Computed values

Within PBEsol, Sn₄Y₁₈Rb₃Se₁₇ [C2/m, No. 12] is found to have a K_0 of 60 GPa. Within r2SCAN, BaHo₃(OH)₁₀F·H₂O [P1, No. 1] is found to have a volume of 9.4 Å3/atom. Within r2SCAN+rVV10, BiBa₂LiSe [P6₃/mmc, No. 194] is found to have a total magnetic moment per atom of 0.00 μB per atom. Within r2SCAN+U, Bi₅Y₃O₁₂ [I2₁3, No. 199] is found to have a heat of formation of -2.29 eV/atom. Within r2SCAN+U, Ni₂K₂Si₂O₇ [P6₃/mcm, No. 193] is found to have a maximum on-site magnetic moment of 1.73 μB, a saturation magnetic polarisation J_s of 0.00 T and a magnetic energy difference ΔE = E_other − E_FM (lowest-energy other order) of -3 meV per magnetic atom. CaSn2Te3 [I4/mmm] was studied in r2SCAN, where its heat of formation equals -0.81 eV/atom. Sn₅Cd₅Ag₁₂EuSiTe₁₂Se₁₂ [C2, No. 5] was studied in r2SCAN+rVV10, where its ρ equals 5.91 g/cc, its energy above the convex hull of competing phases equals 79 meV atom⁻¹ and its cohesive energy per atom equals 3.08 eV/atom. Ta2O5 [Fm-3m] was studied in HSE06, where its calculated bandgap energy equals 4.60 eV. Experimentally, Ta2O5 (phase not stated) has a band gap of 4.0 eV. Ni₁₆Ta₆Ge₃Si₄ [I4/mmm, No. 139] was studied in r2SCAN, where its K_0 equals 240 GPa. SnSc₂₃Se₂₄S₂₄ [P1, No. 1] was studied in r2SCAN, where its calculated bandgap energy equals 0.52 eV. Within r2SCAN+rVV10, Bi₈W₄₄Zr₈K₅ [P4/mmm, No. 123] is found to have a volume of 22.9 Å3/atom. PdTe2 [Pa-3] was studied in r2SCAN, where its heat of formation equals -0.29 eV/atom. As measured, PdTe2 (P-3m1) has a formation enthalpy of -75.75 kJ/mol (298.15 K, solution calorimetry). The (100) surface plane of Na₂Sr₂O₆ [I2₁3, No. 199] was studied in r2SCAN (remark: may be polar), where its surface energy per unit area equals 0.69 J/m^2. Within PBEsol, the (310) surface plane of ZnReTa₂ [Fm3̄m, No. 225] is found to have a surface energy per unit area of 2.40 J/m^2. Within r2SCAN, the (111) surface plane of α-beryllium nitride is found to have a surface energy per unit area of 1.37 J/m^2. Within r2SCAN+rVV10, VAg₂KO₄ [C2/c, No. 15] is found to have an electron effective mass for density of states calculations of 1.63 m₀, a hole DOS mass of 2.61 m₀, a closest approach in energy of the next band to the lowest conduction band in the vicinity of the CBM of 0.45 eV, an effective electron mass m_n* in the direction of lowest mass of 0.94 m₀, an electron effective mass in the heaviest direction of 2.23 m₀ and a splitting between the spin-up and spin-down conduction band minima of 0.00 eV.